Within r²SCAN, ilmenite-type zinc metagermanate is found to have a highest Γ-point phonon frequency of the simulation cell of 708.0 cm-1. Nb3Fe (Fm-3m) (on the lattice of Nb3Ru) was studied in mBEEF, where its total magnetic moment per atom equals 0.33 μB/atom. chalcopyrite magnesium germanium diphosphide (-2% biaxial strain in the (100) plane) was studied in GGA-PBEsol, where its mean atomic volume equals 21.5 Å3/atom. Within DD-r2SCANH, solid hydrogen peroxide (HO) (+2.4% biaxial strain in the (110) plane) is found to have a computed band gap of 10.57 eV. Within SevenNet-0 (machine-learned potential), Ta2NbB6 (P6/mmm) is found to have a B0 of 299 GPa. Within LDA, elemental selenium (P3121) (+0.75% shear strain between [11-20] and [0001]) is found to have a computed band gap of 0.37 eV. In experiments on unstrained Se (P3121), the band gap is 1.79 eV. Within HISS, Ru2CoCu (R-3m) (remark: doubtful) is found to have a total magnetic moment per atom of 1.31 μB/atom. YIrPO (P4/nmm) was studied in rMS-RPBEl, where its computed band gap equals 0.00 eV.